DFT results

HISS gives the (Bi<sub>Si</sub> + C<sub>Si</sub>) complex in elemental silicon (net spin 1 μB at charge 0 and 0 μB at charge -1) (remark: such values missed their lab check) a full width at half maximum of the emission band at 0 K for hole capture at charge -1 of 0.17 eV.

TASK on r²SCAN geometries predicts that P6_3mc AlN with a substitutional S_N concentration of 6.7×10²⁰ cm⁻³ (1.39% of N sites) (periodic array of neutral dopants, at the undoped r2SCAN lattice, site symmetry m, no spin-orbit coupling) (remark: not checked against measurements) has a dopant scattering strength for electrons 0.50 eV from the band edge at scattering vector 0.42 Å⁻¹, as rms matrix element times cell volume of 98 eV Å³.

r²SCAN+rVV10 predicts that the band of the skeletal bend at Al bonded to four O (the lower in wavenumber of 2 such; 4 modes per cell) at the reacting site after the step O-AlMe(OiPr)* + H2O → O-Al(OH)(OiPr)* + CH4 (earlier: AlMe2(OiPr) monomer binds at O-H and loses Me as CH4) on amorphous InGaZnO4 with 6.9 OH per nm² (1.2 nm² cell) (remark: such values missed their lab check in r2SCAN+rVV10; one small patch, and a learned potential made the glass; the product may have lower forms) has an intensity-weighted ⟨ν̃_harm⟩ of 447 cm-1 and an ω<sub>harm</sub> (D in place of H) of 415 cm-1.

r²SCAN on r²SCAN+rVV10 geometries gives an N atom (bonded to 2 C and Hf, and to Pt of the surface; one of 3 alike) of intact adsorbed HfCp(NMe2)3 on bare Pt(111) (coverage 0.94 per nm²) a N Bader charge (ground state) of -1.14 e, a final-state partial charge on N from Bader analysis, including the charge of the core hole of -1.15 e and an adsorbate Bader electron gain in the core-hole state (overstates charge transfer) of 0.70.

optB88-vdW//rev-vdW-DF2 predicts that adsorbed Rh(C<sub>2</sub>H<sub>4</sub>)<sub>2</sub>(acac) on rhodium (111) carrying 6.4 CH<sub>3</sub>/nm² (1.57 nm² cell, acac: acetylacetonate) (remark: the same calculation in rev-vdW-DF2 missed its lab check on clean surfaces) has an adsorption energy E<sub>ads</sub> (negative = bound) of -1.30 eV.

r²SCAN with semicore states gives an O atom (bonded to 1 Ga and 3 Zn at 1.88 to 2.15 Å) in a-GaZnO (Ga:Zn = 1:5) (defect-free, quenched sample 7) (remark: such values missed their lab check; a learned potential made the glass) a nuclear quadrupole coupling constant C_Q of ¹⁷O of -2.02 MHz.

HSE06 hybrid DFT predicts that the (Fe<sub>Ga</sub> + Li<sub>Ga</sub>) complex in beta-gallium sesquioxide (charge +1, spin 3, on the Ga site with 4 O at a mean 1.84 Å and the Ga site with 6 O at a mean 2.00 Å, about C1 symmetry, nucleus: Ga with 4 O at 1.82 to 1.90 Å, 5.42 Å from the atom with the most spin) (remark: the sign means little, as η is near 1) has a C<sub>Q</sub>(⁶⁹Ga) of 24.3 MHz and an EFG asymmetry parameter η of 0.97.

DFT (PBEsol) predicts that tin(IV) oxide (P4<sub>2</sub>/mnm, tetragonal) (rutile-type structure, in tension along [110], other stresses relaxed) (remark: past the first instability in r2SCAN) has a true stress in tension at 10% strain of 21.8 GPa, a true stress in tension at 12.5% strain of 23.6 GPa, a true stress in tension at 15% strain of 24.2 GPa, a true stress in tension at 17.5% strain of 23.6 GPa and a true stress in tension at 20% strain of 22.5 GPa.

HSE06 hybrid DFT predicts that interstitial O near the interface of SiO2 on the polar faces of GaN (0.2 Å into the GaN from interface 1, the Ga face, (0001), of GaN against SiO2, bonded to 4 Ga at charge +2, bonded to 3 Ga at charge -2) (remark: one site in one model; its depth differs with its charge) has a net magnetic moment (spin only) in charge state -1 of 1 μ_B, a minimum bond length at the O atom (O–Ga bond), charge state -1 of 1.794 Å, an IAO charge on the oxygen atom (q = -1) of -0.74 e and a max. Hirshfeld spin per atom (N, q = -1) of 0.77 μ_B.

LAK on r²SCAN+rVV10 geometries predicts that 2H-stacked WS<sub>2</sub> (P63/mmc) in which carbon substitutes for 2.08% of the sulfur atoms (impurity density 7.7×10²⁰ cm⁻³) (bulk layered crystal, periodic array of neutral dopants, at the undoped r2SCAN+rVV10 lattice, no spin-orbit coupling) (remark: not checked against measurements) has a ΔE<sub>C</sub> on doping (host-core aligned) of 0.073 eV, a Bloch character retained by the conduction band edge of 91 % and a C character of the CBM of 0.4 %.

HSE06 on r²SCAN geometries gives an O atom (bonded to 3 Ga; to 4 Ga without the defect; 2.73 Å from the defect) at an O vacancy holding two H (charge +2; as one H on metal and a hydroxyl; the missing O was bonded to 2 In and 1 Ga; nearest metals Ga at 1.9 Å, In at 2.3 Å, In at 2.4 Å, In at 3.4 Å and Ga at 3.5 Å) in amorphous In-Ga oxide (In:Ga = 1:2) (remark: such values missed their lab check; a learned potential made the glass; includes a lasting rearrangement of the glass) a nuclear quadrupole coupling constant C_Q of ¹⁷O of 3.16 MHz.

r²SCAN+rVV10 predicts that the reaction Ge-Ge + H2 → Ge-H + H-Ge of one molecule with one Ge-Ge bond in a-GeSe (at one 2.72 Å bond picked as typical, with the attacked Ge bonded to 2 Se and 1 Ge, and the leaving Ge to 2 Se and 2 Ge at angles of 114°, 115° and 127° to the bond) (remark: barely checked against measurements; a learned potential made the glass; probably about 0.2 eV too low, to judge by coupled cluster on molecules) has a transition-state energy relative to the gas-phase molecule and pristine glass of 1.16 eV and an activation energy relative to the molecule's lowest-energy state next to the bond of 1.14 eV.

PBEsol ΔSCF on r²SCAN+rVV10 geometries predicts that a surface O atom (bonded to 2 La, and to Ta of the adsorbate; level with the adsorbate-free surface's top heavy atom) beside the adsorbed product of the step O-H* + O-Ta(NMe2)4* → (O)2Ta(NMe2)3* + HNMe2 (earlier: Ta(NMe2)5 binds at O-H and loses NMe2 as HNMe2) on hydroxylated hexagonal La2O3(0001), with 10.0 OH per nm² (coverage 0.83 per nm²) (remark: its lab check passed, but had no case like this; one of several forms of this termination; the surface is metastable, as it has a lower form; the substrate's O line converged slowly; the product may have lower forms; a little less sure, as it converged slowly) has an O 1s relative binding energy (substrate line set to zero) of 0.53 eV.

HSE06-D3(BJ) on r²SCAN+rVV10 geometries gives the AbC BaC-stacked antiparallel heterobilayer of CdI<sub>2</sub>-type ZnBr<sub>2</sub> (top) and PtSe<sub>2</sub> (bottom) (sites lettered from the bottom, anions in capitals, strained to a common lattice) (remark: not checked against measurements) an electrostatic potential step Δφ across the slab (vacuum above minus below) of 117.9 mV.

HSE06 on r²SCAN geometries gives an O atom (neighbours Ga at 1.84 Å (which has 3 O), Ga at 1.88 Å (4 O), Zn at 2.02 Å (4 O); 3.26 Å from the defect) at an O vacancy with one H 3.9 Å away (charge 0; as H on metal; the missing O was bonded to 2 Ga and 1 Zn; the metals nearest to the vacant site are Zn at 1.4 Å, Ga at 1.9 Å, Ga at 2.3 Å, Zn at 3.1 Å and Zn at 3.7 Å) in amorphous multicomponent oxide with In, Ga and Zn cations in a mole ratio of 1:3:2 (remark: not checked against measurements; a learned potential made the glass; this form is never the stable one in HSE06) a ¹⁷O isotropic hyperfine coupling constant of -34.0 MHz, a ¹⁷O hyperfine coupling A<sub>xx</sub> (smallest-magnitude principal value) of -23.4 MHz, an intermediate-magnitude ¹⁷O A-tensor principal component of -23.8 MHz and a principal value of A(¹⁷O) with the largest magnitude of -54.9 MHz.

PBEsol on HSE06 geometries gives the (Hf<sub>Al</sub> + V<sub>Al</sub>) complex in θ-aluminum(III) oxide (charge 0, spin 1, on the Al site with 4 O at a mean 1.77 Å and the Al site with 4 O at a mean 1.77 Å, about Cs symmetry, nucleus: O with 3 Al at 1.76 to 1.88 Å, 2.67 Å from the atom with the most spin, mean of 2 alike) (remark: the ground state is unsure) an isotropic ¹⁷O hyperfine constant A<sub>iso</sub> of -0.59 MHz, an axial component of the ¹⁷O hyperfine tensor, (A∥ − A<sub>iso</sub>)/2 of -4.00 MHz, a ¹⁷O quadrupole coupling constant of 2.21 MHz and a Voronoi atomic spin population ρ of 0.048 electrons.

r²SCAN on r²SCAN+rVV10 geometries gives an O atom (bonded to O and 2 Hf of the surface) of adsorbed atomic O on clean monoclinic HfO<sub>2</sub>(001) surface (coverage 0.95 per nm²) (remark: the surface is metastable, as it has a lower form; less sure, as electrons probably drifted into a level that the hole pulls down) a final-state partial charge on O from Bader analysis, including the charge of the core hole of -0.39 e and an adsorbate Bader electron gain in the core-hole state (overstates charge transfer) of 0.71.

ωB97M-V/SMD//B3LYP-D4 gives the third activated complex of the reaction in which H<sub>3</sub>PO<sub>4</sub> splits the silicon–oxygen bond of Si(OH)<sub>2</sub>F-OSiH<sub>3</sub> (a cluster mimicking SiO<sub>2</sub>) in aqueous solution (1 further explicit water, etchant at 1 mol/L, associative path; at this point: Si-O breaks) a bond order (Wiberg) of the Si–O linkage to the departing fragment of 0.21, an IAO charge on the central Si atom of 1.97 e and an IAO charge on the leaving O of -0.87 e.

PBEsol ΔSCF on r²SCAN+rVV10 geometries gives a C atom (in C5H16NSi, which has no bond to the surface; bonded to 3 H and N; C-N 1.49 Å) of reacted SiMe3(NMe2) (turned into C5H16NSi (with H from the slab, with no bond to the surface)) on a-Ta<sub>2</sub>O<sub>5</sub> with OH coverage of 4.7 nm⁻² (coverage 0.79 per nm²) (remark: not checked against measurements; one small patch, and a learned potential made the glass; the surface is metastable, as it has a lower form; other products may be lower) a ΔE<sub>B</sub>(C 1s) relative to C bound to one N and 3 H in gaseous (CH3)3SiN(CH3)2 of -0.20 eV.

transition-state theory on rev-vdW-DF2//r²SCAN+rVV10 predicts that the reaction Ga-O-H* + AlMe3 → Ga-O-AlMe2* + CH4 (next cycle's ligand exchange; following O-H* + GaMe3 → O-GaMe2* + CH4 and then O-GaMe2* + H2O → O-GaMe(OH)* + CH4 and then O-GaMe(OH)* + H2O → O-Ga(OH)2* + CH4; the grafted Ga is bonded to one O and one OH of the surface) on α-cristobalite SiO<sub>2</sub>(101) slab with 4.9 single Si–OH groups per square nanometer of surface (1.63 nm² cell) (remark: r2SCAN+rVV10 missed its lab check on barriers; the starting surface has a lower form) has a common logarithm of the reaction rate in s⁻¹ per open site under 1 Torr of reactant gas at 300 °C of 4.4, a common logarithm of the reaction rate in s⁻¹ per open site under 1 Torr of reactant gas at 400 °C of 3.7, a log10 of the first-order rate constant in s⁻¹ for barrier crossing from the adsorbed state at 100 °C of 4.3, a log10 of the first-order rate constant in s⁻¹ for barrier crossing from the adsorbed state at 200 °C of 6.1, a log10 of the first-order rate constant in s⁻¹ for barrier crossing from the adsorbed state at 300 °C of 7.3 and a log10 of the first-order rate constant in s⁻¹ for barrier crossing from the adsorbed state at 400 °C of 8.2.

PBEsol ΔSCF on r²SCAN+rVV10 geometries predicts that a C atom (in a molecule with no bond to the surface; bonded to 3 H and O) of intact adsorbed SiMe3(OMe) on Ru(0001), with a quarter layer of O in hcp hollows (2×2) (coverage 0.99 per nm²) (remark: its lab check passed, but had no case like this) has a binding energy of the C 1s photoemission line (zero at the Fermi level, calibrated using one measured line) of 285.95 eV.

harmonic transition-state theory on optB88-vdW//rev-vdW-DF2 predicts that MoO<sub>2</sub>Cl<sub>2</sub>* dissociation into MoO<sub>2</sub>Cl* and Cl* on Si-terminated Mo<sub>3</sub>Si(110) with 17.7 preadsorbed Mo atoms per nm² (1.35 nm² cell) (remark: the same calculation in rev-vdW-DF2 missed its lab check on clean surfaces' barriers; an adsorbed state may be short-lived; it may split as it lands; may be too fast, as any rise to the separated fragments isn't counted) has a lg(k<sub>fwd</sub>/s⁻¹) at 200 °C of 12.2, a lg(k<sub>fwd</sub>/s⁻¹) at 300 °C of 12.2 and a lg(k<sub>fwd</sub>/s⁻¹) at 400 °C of 12.3.

rev-vdW-DF2 gives AlH(CH<sub>3</sub>)<sub>2</sub>/I-covered γ-TiAl(110) (Al-terminated, 7.3 I/nm²) (1.37 nm² cell) (remark: the layer has a lower arrangement that the search missed; the search may have missed a lower arrangement of the layer; may include a further rebuilding of the surface; a rough estimate, and no saddle; the path's top lies elsewhere) a penetration energy of the molecule through the preadsorbed layer vs. gas phase of 0.40 eV.

harmonic transition-state theory on optB88-vdW//rev-vdW-DF2 gives the AlH<sub>2</sub>* + CuI* → AlH<sub>2</sub>I* + Cu* step on the (101) facet of θ-phase CuAl<sub>2</sub> with Al/Cu termination (remark: the same calculation in rev-vdW-DF2 missed its lab check on barriers) a 200 °C forward rate constant per site at unit coverages, log10(k/s⁻¹) of 9.9, a 300 °C forward rate constant per site at unit coverages, log10(k/s⁻¹) of 10.3, a 400 °C forward rate constant per site at unit coverages, log10(k/s⁻¹) of 10.5 and a 300 °C reverse rate constant per site at unit coverages, log10(k/s⁻¹) of 11.1.